Simulation summary

Q: What does r2SCAN+rVV10 give for B1 MgO with 1 substitutional Be on the Mg sublattice per 16-formula-unit supercell ((111) film at +1% biaxial strain, space group Cm, pseudocubic axes a ≤ b ≤ c) (remark: this method missed its lab check; r2SCAN+rVV10 missed a lab check of how strain shifts anatase's soft mode)?
A: The soft-mode frequency (E ∥ a) is 380 cm^-1, the soft-mode wavenumber along b is 380 cm^-1, the soft-mode frequency (E ∥ c) is 380 cm^-1, the soft-mode share of the a-axis lattice permittivity is 0.14, the Δε_soft/ε_ion along b is 0.13 and the soft-mode dielectric strength normalised to the sum over all polar phonons (E ∥ c) is 0.13.

Task: estimate the ωB97M-V/SMD//B3LYP-D4 with no outer waters result for the monoanion [TeOF3(OH)2]⁻ in water solution (octahedral, singlet).
Answer: E_HOMO -10.982 eV, LUMO level (possibly a diffuse orbital) -0.581 eV, continuum solvation energy -269.0 kJ mol⁻¹ and molecular dipole moment referenced to the center of mass 7.44 D

Task: estimate the HISS result for a Si vacancy near the interface of SiO2 on Si(001) under 1.5% biaxial compression (2.1 Å into the Si from interface 1, at a site bonded to 4 Si) (remark: one site in one model; the same calculation in HSE06 missed its lab check).
Answer: +1/0 trap level above the silicon valence band edge 0.63 eV and 0/-1 trap level above the silicon valence band edge 0.88 eV

Task: estimate the optB88-vdW//r2SCAN+rVV10 result for the reaction OH* + HexSH → C6H13S* + H2O (HexSH = hexanethiol) on amorphous HfO2 with 6.7 OH per nm² (1.19 nm² cell) (remark: r2SCAN+rVV10 missed its lab check on barriers; a higher saddle may lie on the way; an approximate top, which may be no true saddle; one patch of a glass that a learned potential made).
Answer: surface reaction barrier starting from the adsorbed state 0.47 eV and apparent barrier (transition state vs. separated reactants) -0.90 eV

Task: estimate the r2SCAN result for a freestanding 0.44-nm-diameter nanowire oriented along the [001] direction of WSi2 (I4/mmm) (9 atoms per repeat, as W3Si6).
Answer: fractional coordination loss 1 − ⟨Z⟩/Z_bulk of the ideal cut (neighbors within 3.13 Å) 53 % and ratio of undercoordinated to total atoms Nuc/N_tot for the ideal bulk truncation 100 %

Q: What does PBE0-D3(BJ)//ωB97X-D3(BJ) give for the gas-phase ion-pair formation e⁻ + Co(SiCl3)(CO)3 → Co(SiCl3)(CO)2⁻ + CO⁺ + e⁻ (remark: not checked against measurements; the double hybrid and the other functionals disagree)?
A: The thermochemical threshold Eth(0 K) is 12.71 eV.

Task: estimate the LAK with a full core hole on r2SCAN geometries result for an O atom (neighbours Zn at 1.95 Å (which has 4 O), Zn at 1.98 Å (4 O), Zn at 1.99 Å (3 O), Zn at 2.00 Å (4 O); 2.34 Å from the defect) at an O vacancy (charge 0; the missing O was bonded to 1 In and 3 Zn; nearest metals In at 1.5 Å, Zn at 1.8 Å, Zn at 1.9 Å, Zn at 2.6 Å and Zn at 3.0 Å) in a-In–Ga–Zn–O with cation ratio In:Ga:Zn = 5:1:6 (1 eV broadening, energy scale calibrated to ZnO's measured peak) (remark: such values missed their lab check; a learned potential made the glass).
Answer: photon energy at which the O K-edge absorption cross section first reaches 0.25 Mb 531.66 eV, spectral centroid Ec of the oxygen K-edge absorption in the range 528 to 548 eV 538.42 eV, energy of the 1st of 2 peaks in the oxygen K-edge X-ray absorption spectrum 535.9 eV and E_peak (O K-edge XAS, 2nd of 2 peaks) 540.9 eV

Q: What does r2SCAN on r2SCAN+rVV10 geometries give for a C atom (bonded to 3 H and C; 3.4 Å above the adsorbate-free surface's top heavy atom; one of 2 alike) of intact adsorbed AlEt3 on bare Cu(111) (coverage 1.14 per nm²)?
A: The ground-state Bader charge of C is 0.03 e, the Bader charge on core-ionised C, counting the hole's positive charge is -1.08 e, the change in adsorbate Bader electron population from the ground state to the core-hole state (overestimates electron transfer) is 0.45 and the spread of the C 1s initial-state shifts across like atoms (highest minus lowest) is 0.13 eV.

Q: What does rev-vdW-DF2 give for the band of the symmetric Ge-H stretch of GeH3 bonded to Si (one mode per cell) at the reacting site after the step Ge2H6(g) → GeH3* + GeH3* (at neighbouring atoms of two dimers in one row (bare Si and bare Ge)) on otherwise H-passivated Si(001)-(2×1) surface (2.4 nm² cell) (remark: not checked against measurements; the product may have lower forms)?
A: The integrated IR absorption intensity per cell, polarised along the surface normal is 28 km/mol.

Q: What does harmonic transition-state theory on rev-vdW-DF2 give for H loss from CH3CH2CH3* to give CH3CH2CH2* and H* on the Si-terminated (10-11) facet of hexagonal-phase MoSi2 (remark: this method missed its lab check on barriers)?
A: The log10 of the forward rate constant in s⁻¹ at 200 °C is -2.4, the log10 of the forward rate constant in s⁻¹ at 300 °C is 0.0, the log10 of the forward rate constant in s⁻¹ at 400 °C is 1.7, the log10 of the site-normalized backward rate constant in s⁻¹ at unit coverages, 300 °C is -1.5 and the reactive sticking coefficient at 300 °C (log10) is -12.3.

Task: estimate the ωB97M-V//PBE0-D3(BJ) result for the gas-phase reaction Zr(OMe)3(OEt) → Zr(OMe)3 + OEt (remark: not checked against measurements).
Answer: enthalpy of bond dissociation at 298 K 465.4 kJ mol⁻¹, reaction Gibbs free energy at 298 K and 1 bar 409 kJ mol⁻¹, reaction Gibbs free energy at 500 K and 1 bar 367 kJ mol⁻¹ and reaction Gibbs free energy at 700 K and 1 bar 325 kJ mol⁻¹

Task: estimate the HSE06 on r2SCAN geometries result for an extra cadmium atom in fluorosilicate glass (SiOF) with F content of 7% (charge +2, Fermi level at mid-gap, mean over cells' lowest sites) (remark: not checked against measurements; the glass is a bond-switching model).
Answer: E_sol vs. isolated Cd atom 1.81 eV